Computed values

At the LDA + Landauer transport level, Mn-decorated Σ5 (210)[001] symmetric tilt GB in face-centred cubic Ir (substituting for Ir, 6.05 solute atoms per nm²) (remark: the same calculation in r2SCAN missed its lab check on pure metals' clean boundaries; what a magnetic solute adds depends strongly on the functional; may not be converged) shows a specific resistance added to the clean boundary's of 0.276 fΩ m², a specific resistance of 0.719 fΩ m², a mean electron reflection probability of 59.9 % and a Landauer conductance per area of 0.8326 ×10¹⁵ S/m². According to PBEsol + Landauer transport, the S-doped Σ3 (110) twist grain boundary of bcc Mo (substituting for Mo, 1.19 solute atoms per nm²) (remark: the same calculation in r2SCAN missed its lab check on pure metals' clean boundaries; may not be converged) has a specific resistance added to the clean boundary's of 0.168 fΩ m², a specific resistance of 0.909 fΩ m², a mean electron reflection probability of 52.1 % and a Landauer conductance per area of 0.5733 ×10¹⁵ S/m². According to PBEsol + Landauer transport, the Zn-decorated Σ3(112)/[1-10] STGB in fcc-Cu (substituting for Cu, 3.19 solute atoms per nm²) (remark: the same calculation in r2SCAN missed its lab check on pure metals' clean boundaries; may not be converged) has a specific resistance added to the clean boundary's of 0.017 fΩ m², a specific resistance of 0.121 fΩ m², a mean electron reflection probability of 12.0 % and a Landauer conductance per area of 0.9934 ×10¹⁵ S/m². At the PBEsol + Landauer transport level, the CsCl-type NiAl Σ75 (3 -4 0)/(2 -11 10) asymmetric grain boundary (52.2°) decorated with O interstitials (site ranked 128 of 141 from the most stable by a learned potential, 0.81 solute atoms per nm²) (remark: the same calculation in r2SCAN missed its lab check on pure metals' clean boundaries; may depend on the cell's size; may not be converged) shows a specific resistance added to the clean boundary's of 0.111 fΩ m², a specific resistance of 0.800 fΩ m², a mean electron reflection probability (incident from the (3 -4 0) grain) of 45.1 %, a mean electron reflection probability (incident from the (2 -11 10) grain) of 45.5 % and a Landauer conductance per area of 0.5658 ×10¹⁵ S/m². At the LDA + Landauer transport level, Co substituting for Ru at the Σ3 (111)[1-10] symmetric tilt grain boundary in CsCl-type RuAl (3.24 solute atoms per nm²) (remark: the same calculation in r2SCAN missed its lab check on pure metals' clean boundaries; the functionals differ widely on the added resistance; what a magnetic solute adds depends strongly on the functional; the functionals differ on the solute's moment; may not be converged; its magnetic state is unsure) shows a specific resistance added to the clean boundary's of -0.3 fΩ m², a specific resistance of 1.19 fΩ m², a mean electron reflection probability of 62.3 % and a Landauer conductance per area of 0.5226 ×10¹⁵ S/m². At the PBEsol + Landauer transport level, the Al-decorated Σ3(112)/[1-10] STGB in fcc-Rh (substituting for Rh, 2.83 solute atoms per nm²) (remark: the same calculation in r2SCAN missed its lab check on pure metals' clean boundaries; may not be converged) shows a specific resistance added to the clean boundary's of 0.115 fΩ m², a specific resistance of 0.501 fΩ m², a mean electron reflection probability of 53.5 % and a Landauer conductance per area of 1.069 ×10¹⁵ S/m². According to r2SCAN + Landauer transport, C at the (10-13)[1-210] symmetric tilt grain boundary in hcp Ru (interstitial, 4.5 solute atoms per nm²) (remark: this method missed its lab check on pure metals' clean boundaries; may not be converged) has a specific resistance added to the clean boundary's of 0.065 fΩ m², a specific resistance of 0.383 fΩ m², a mean electron reflection probability of 40.2 % and a Landauer conductance per area of 1.050 ×10¹⁵ S/m². At the LAK + Landauer transport level, interstitial C at the (211) twin boundary in θ-CuAl2 (1.36 solute atoms per nm²) (remark: the same calculation in r2SCAN missed its lab check on pure metals' clean boundaries; may include another fault beside the boundary; may not be converged) shows a specific resistance added to the clean boundary's of 0.108 fΩ m², a specific resistance of 1.06 fΩ m², a mean electron reflection probability of 49.6 % and a Landauer conductance per area of 0.4699 ×10¹⁵ S/m².